DFT results

A sheet of PbBr2 was studied in GGA-PBE, where its electron affinity (EA) equals 4.27 eV.
Nb<sub>2</sub>MnRu<sub>5</sub>C<sub>2</sub> (space group P4/mbm) was studied in GGA-PBE, where its calculated lowest unoccupied minus highest occupied band energy on the Brillouin-zone sampling grid (can exceed the band gap, 0 if smaller than 0.1 eV) equals 0.00 eV.